rev-vdW-DF2 predicts that splitting of chemisorbed Ru(CH2CHCHCH2) into a ruthenium adatom and adsorbed CH2CHCHCH2 on Ru(10-15) has a r(Ru···C) of the scissile bond in the transition structure of 2.23 Å, an imaginary frequency of the transition state (magnitude, rigid slab) of 91 cm⁻¹, a net Bader charge of the adsorbate at the transition state of -0.35 e and a ZPVE correction to the forward barrier height of -0.02 eV.
rev-vdW-DF2 predicts that the reaction Ru(dmbd)(CO)2* → Ru(dmbd)(CO)* + CO* on Al-terminated RuAl(100) (dmbd: 2,3-dimethylbutadiene) has a r(Ru···C) of the scissile bond in the transition structure of 2.61 Å, an imaginary frequency of the transition state (magnitude, rigid slab) of 8 cm⁻¹, a net Bader charge of the adsorbate at the transition state of -2.75 e and a ZPVE correction to the forward barrier height of 0.00 eV.
rev-vdW-DF2 predicts that the reaction Ru(CH2C(CH)CH2)(CO)3* → Ru(CO)3* + CH2C(CH)CH2* on Ru/Si-terminated CsCl-type RuSi(110) has a r(Ru···C) of the scissile bond in the transition structure of 3.43 Å, an imaginary frequency of the transition state (magnitude, rigid slab) of 36 cm⁻¹, a net Bader charge of the adsorbate at the transition state of -2.10 e and a ZPVE correction to the forward barrier height of -0.06 eV.